{"formula": "LaV3O6", "sg": "C2/m", "xc": "HSE06 hybrid DFT", "calculated band gap [eV]": 2.41}
{"formula": "SrCu2F6", "sg": "Pnma", "xc": "r2SCAN meta-GGA", "density [g/cm³]": 4.52, "energy above competing phases [meV/atom]": 23, "cohesive energy [eV/atom]": 4.28}